Computed values

LaPdGe2 in Cmcm, (001) surface, 6.6 Å film / hybrid DFT (HSE06) / work function 3.81 eV
Ta$_{3}$Mo in I4/mmm, (100) surface plane, 11.5 Å thick / r2SCAN+SOC / work function 4.77 eV
SrRu$_{2}$O$_{6}$ in P-31m, (10-11) surface plane, 13.5 Å thick / DFT (PBEsol) / work function 4.89 eV
Au$_{3}$ZnSn$_{3}$ in R-3, (11-20) surface plane, 7.9 Å thick / r2SCAN+SOC / work function 4.38 eV
V$_{2}$S in P4/nmm, 2D form, 1 layer thick / HSE06+D3(BJ) / work function 4.23 eV
La$_{2}$Au$_{4}$Ag$_{3}$, thin (001)-oriented layer, slab thickness of about 7 Å, indexed in the ordered cell, Au atoms nearest the surface replaced with Pt / DFT (r2SCAN) / work function 3.71 eV
Y$_{2}$InN in Cmcm, (001) surface plane, 9.6 Å thick / TM / work function 3.09 eV
Sr2MgZnBi4 in I-4m2, (100) surface, 6.8 Å film / DFT (PBEsol) / work function 3.91 eV
NbWMo$_{2}$ in Immm, (100) surface plane, 9.5 Å thick / HISS / work function 3.90 eV
La3Pd in Pnma, (100) surface, 3.6 Å film / r2SCAN+SOC / work function 2.92 eV
ScPt$_{2}$Si in Cmcm, (010) surface plane, 14.6 Å thick / vdW-DF-cx / work function 3.22 eV
FePt$_{2}$ in I4/mmm, (110) surface plane, 9.6 Å thick / rVV10 / work function 5.39 eV
La2NiSn4 in Amm2, (110) surface, 8.0 Å film / r2SCAN+rVV10 / work function 3.62 eV
CaPt$_{2}$GaSi in P4/nmm, (100) surface plane, 6.2 Å thick / DFT (PBEsol) / work function 4.01 eV
NbCo3, (0001) film, about 14 Å thick, with Cu for the outermost Co / vdW-DF2 / work function 5.05 eV
ordered ZrSe$_{0.5}$Te$_{1.5}$, Nb incorporated on the Zr sublattice (Nb$_{Zr}$) (next to 6 Te) in a sheet, 1/12 substitution / DFT (PBEsol) / work function 4.92 eV